Calculated properties

| compound | functional | C-H distance in the transition state (breaking bond) [Å] | magnitude of the transition state's imaginary frequency (rigid slab) [cm-1] | net Bader charge on the adsorbate in the transition state [e] | zero-point correction to the forward barrier [eV] |
|---|---|---|---|---|---|
| Ir(CH₂CHCHCH₂)* → Ir(CH₂CHCHCH)* + H* on Ir(100) | rev-vdW-DF2 | 1.49 | 756 | -0.18 | -0.16 |